Within CCSD(T) with measured sublimation enthalpies, the reaction Ir(C2H4)2Cp(g) + 25/4 O2(g) → Ir(s) + 2 C2H4(g) + 5 CO2(g) + 5/2 H2O(g) is found to have a ΔH$_{rxn}$(298 K) of -27.97 eV.
Within ωB97M-V with measured sublimation enthalpies, the reaction Ru(Me-amd)2(CO)2(g) + 2 N2H4(g) → Ru(s) + 8 HCN(g) + 2 CO(g) + 9 H2(g) (Me-amd: N,N'-dimethylacetamidinate) (remark: this method missed its lab check) is found to have a ΔH$_{rxn}$(298 K) of 10.04 eV.
Within ωB97M-V with measured sublimation enthalpies, the reaction Mo(PhEt)2(g) + 32 N2O(g) → Mo(s) + 16 CO2(g) + 10 H2(g) + 32 N2(g) (PhEt: ethylbenzene) (remark: this method missed its lab check) is found to have a ΔH$_{rxn}$(298 K) of -95.71 eV.
Within ωB97M-V with measured sublimation enthalpies, the reaction Rh(acac)(cod)(g) + 63/2 O3(g) → Rh(s) + 11 CO2(g) + 2 CO(g) + 63/2 O2(g) + 19/2 H2O(g) (acac: acetylacetonate, cod: 1,5-cyclooctadiene) (remark: this method missed its lab check) is found to have a ΔH$_{rxn}$(298 K) of -126.49 eV.